At the r2SCAN on r2SCAN+rVV10 geometries level, a surface Hf atom (bonded to 8 O; 2.2 Å below the adsorbate-free surface's top heavy atom) beside reacted XeF2 (split into Xe (with no bond to the surface) and 2 × F (on Hf)) on hydroxylated monoclinic HfO2(-111), with 2.3 terminal OH, 2.3 bridging OH and 2.3 H2O per nm² (coverage 0.76 per nm²) (remark: other products may be lower) shows a Bader effective charge of hafnium in the ground state of 2.67 e and a final-state partial charge on Hf from Bader analysis, including the charge of the core hole of 2.82 e.